Computed values

[r²SCAN] V3Mn2Ga2 in R-3m: energy of formation = -0.27 eV/atom
[r2SCAN+U] Ba3CoScO6 in R-3c: energy of formation = -2.83 eV/atom
[r²SCAN] AgAu2Mn in #225: energy of formation = -0.17 eV/atom
[r²SCAN] InRh2Y3 in #123: energy of formation = -0.79 eV/atom
[r²SCAN] Ge4Ti6Y in #166: energy of formation = -0.67 eV/atom
[r²SCAN] AgZn8 in #139: energy of formation = 0.02 eV/atom
[r2SCAN+U] Cr2O2(PO4)(P2O7) in P21/c: energy of formation = -2.02 eV/atom
[r2SCAN+rVV10] Cl7Cs3Pu in #8: energy of formation = -2.29 eV/atom
[r²SCAN] Ag3InZr in #63: energy of formation = -0.10 eV/atom
[r2SCAN+rVV10] Ce2Sb in #139: energy of formation = -0.96 eV/atom
[r²SCAN] AsS2Sn3 in #139: energy of formation = -0.27 eV/atom
[r²SCAN] CsF3Pd in #221: energy of formation = -2.14 eV/atom
[r²SCAN] Y4ZrSi3 in P-31m: energy of formation = -0.77 eV/atom
[r2SCAN+rVV10] AsBi2La4P in #10: energy of formation = -1.53 eV/atom
[r²SCAN] CoP2 in Pnnm: energy of formation = -0.48 eV/atom
[r²SCAN] CaMgCu in Cmcm: energy of formation = -0.09 eV/atom
[r²SCAN] Ba2O2Se2Sn in #139: energy of formation = -2.08 eV/atom
[r²SCAN] GaSrZn11 in #12: energy of formation = -0.13 eV/atom
[r²SCAN] X2-Er2SiO5 in C2/c: energy of formation = -3.71 eV/atom
[r²SCAN] Sc4Mg3Fe in P4/mmm: energy of formation = -0.03 eV/atom
[r²SCAN] TiCuSn2 in P4/nmm: energy of formation = -0.12 eV/atom
[r²SCAN] B4MgMn in #55: energy of formation = -0.29 eV/atom
[r2SCAN+rVV10] Ac2As6Ba3U in #12: energy of formation = -1.39 eV/atom
[r2SCAN+rVV10] Cs2OsP2 in Ibam: energy of formation = -0.44 eV/atom